Calculated properties

We ran r²SCAN+rVV10 on SnCs<sub>2</sub>As (Pbcm, #57) and found that its D(E<sub>F</sub>) is 0.11 per eV per atom.
When Ru<sub>3</sub>Mn<sub>2</sub>V (P4/mmm, #123) is calculated with r²SCAN, the single-crystal elastic constant C11 is 369 GPa, the single-crystal elastic constant C12 is 170 GPa, the single-crystal elastic constant C13 is 149 GPa, the single-crystal elastic constant C33 is 314 GPa, the single-crystal elastic constant C44 is 121 GPa and the single-crystal elastic constant C66 is 138 GPa.